Calculated properties

crystal & space group & case & method & remark & result \\
\hline
Co$_4$Cu(1 0 0) slab & No. 87 & 8.2 Å film & r2SCAN+rVV10 & - & work function 4.21 eV \\
Cd$_2$Hg$_2$ZnTe$_5$ & No. 119 & - & r2SCAN+D3(BJ)-ATM & - & electron effective mass 0.04 m_e \\
Nb2WSi6 & C222 & - & WC & - & density of states within about 0.4 eV of the Fermi level 0.305 states/eV per atom \\
BaAuZnGa2 & I-4m2 & (100) surface, 4.6 Å film & DFT (PBEsol) & - & surface energy 0.81 J/m2 \\
Fe7Pt6Pd & P4/mmm & Ru substituting for Fe (site 1 of 4), 14.3% Ru & MVS & - & density of states within about 0.4 eV of the Fermi level 0.670 states/eV per atom; spin polarisation near the Fermi level -38.96 %; net spin moment of the cell 23.44 μB; largest spin moment on one atom 3.234 μB \\
Co$_2$Cu$_5$(11$\bar{2}$0) slab & No. 166 & 5.0 Å film & DFT (r2SCAN) & - & mean distance to the nearest neighbour 2.405 Å; distance between the film's outermost nuclei 3.630 Å; shortest distance between two atoms 2.327 Å \\
HfTa5W6 & C2/m & neutral N interstitial, 24-atom cell, from the pure elements & r2SCAN+SOC & doubtful: it includes the strain energy of another functional's geometry & formation energy -2.31 eV \\
SrLaAgZn & No. 6 & - & hybrid DFT (HSE06) & - & volume 30.4 Å³/atom \\
Ba$_2$MgF$_6$ & No. 164 & neutral Li$_{\mathrm{i}}$, 27-atom cell, from the pure elements & DFT (LDA) & doubtful: it includes the strain energy of another functional's geometry & formation energy 1.26 eV \\
Cs$_2$SiH$_6$ & No. 225 & neutral V$_{\mathrm{Cs}}$, 36-atom cell, from the pure elements & MACE-MPA-0 (machine-learned potential) & - & formation energy 2.11 eV \\
CsRbGeCl3Br & Amm2 & - & PET-OMAD-S (machine-learned potential) & - & highest zone-centre vibration of the computed cell 247.7 cm⁻¹ \\
Mo$_3$PbO$_8$ & No. 71 & - & SCAN+rVV10 & doubtful: it includes the strain energy of another functional's geometry & formation energy -1.87 eV/atom \\
Ti$_2$Pt(1 0 0) slab & No. 139 & 11.0 Å film & MS-PBEl & doubtful: it includes the strain energy of another functional's geometry & surface energy 2.38 J/m2 \\
Na$_2$Li$_2$PbSb$_2$ & No. 166 & - & PET-MAD-S 1.6+D3(BJ) (machine-learned potential) & without LO-TO splitting & highest zone-center phonon 298 cm-1 \\
RuSe2 & C2/m & sheet, 1 layer & HSE06+D3 & - & ionization potential 5.87 eV \\
PdPt$_2$NiGe$_2$ & No. 156 & Cu$_{\mathrm{Pt}}$ (next to 4 Ge, 3 Pd and 3 Pt), 1 in 12 & DFT (r2SCAN) & - & lattice constant a 4.012 Å; lattice constant c 6.436 Å; mean distance from the doped site to its 10 nearest neighbours 2.704 Å; change in volume per atom -0.641 % \\
W$_3$TeO$_{12}$ & No. 148 & - & DFT (r2SCAN) & doubtful: two programs disagree under PBEsol & mean distance to the nearest neighbour 1.901 Å \\
W3Mo2Ge2Si8 & C2/m & (110) surface, 7.8 Å film & DFT (LDA) & - & density of states within about 0.2 eV of the Fermi level 0.462 states/eV per atom \\
Li$_2$PbGeS$_3$Se & No. 8 & - & SevenNet-0 (machine-learned potential) & - & lowest optical phonon at the zone centre (negative if imaginary) 35.79 cm⁻¹ \\
Co3Ag & P-6m2 & (11-20) surface, 6.4 Å film & DFT (PBEsol) & - & magnetic moment 1.29 μB/atom \\
ScAgTe$_2$(1 0 1) slab & No. 113 & 15.1 Å film & hybrid DFT (HSE06) & - & computed smallest direct gap 1.363 eV \\
Y$_5$GeTe$_4$(0 0 1) slab & No. 87 & 6.0 Å film & DFT (LDA) & - & density of states within about 0.2 eV of the Fermi level 0.554 states/eV per atom \\
Rb$_2$NaIrCl$_6$ & No. 164 & - & PET-OMAD-S+D3(BJ) (machine-learned potential) & without LO-TO splitting & highest zone-center phonon 327 cm-1 \\
CsInBr$_3$(1 1 0) slab & No. 225 & 16.1 Å film & r2SCAN+rVV10 & - & computed band gap 0.95 eV \\